DFT results

Ag2Nb2N3F3 (C2); DFT-r2SCAN; enthalpy of formation: -1.42 eV per atom
LiHS (Pmc21), phosphorus atom occupying a sulfur lattice site (site 1 of 2), on 1 of 8 sublattice sites; DFT-r2SCAN; cell spin magnetic moment: 1 μ_B; maximum local spin moment: 0.362 μ_B